Task: estimate the transition-state theory on rev-vdW-DF2//r2SCAN+rVV10 result for H2 adsorbed on clean (110) surface of tungsten (supercell area of 1.13 nm²) (remark: this method missed its lab check on desorption; the adsorbed molecule has a nearly broken bond).
Answer: Arrhenius activation energy of molecular desorption (250 °C) 0.37 eV, log10 of the rate constant of molecular desorption in s⁻¹ (150 °C) 10.3, log10 of the rate constant of molecular desorption in s⁻¹ (250 °C) 11.1, log10 of the rate constant of molecular desorption in s⁻¹ (350 °C) 11.7 and log10 of the rate constant of molecular desorption in s⁻¹ (450 °C) 12.1